Au3 Li2 Sn1 in No. 164 by linear response in PBEsol → total EPC strength 0.56
A15 Mo3Ga by linear response in PBEsol → total EPC strength 0.41
B1 Sc3 Tl1 in No. 221 by linear response in PBEsol → total EPC strength 0.73
H1 Li4 in No. 221 by linear response in PBEsol → total EPC strength 0.65